{"compound": "strontium hexafluorogermanate (110) surface", "space_group": "Fm-3m, cubic", "system": "thickness t = 8.9 Å", "method": "hybrid DFT (HSE06)", "IP [eV]": 9.4}
{"compound": "NiHf2Ge2 (010) surface", "space_group": "C2/m, monoclinic", "system": "thickness t = 7.8 Å", "method": "hybrid DFT (HSE06)", "computed bandgap energy [eV]": 0.0}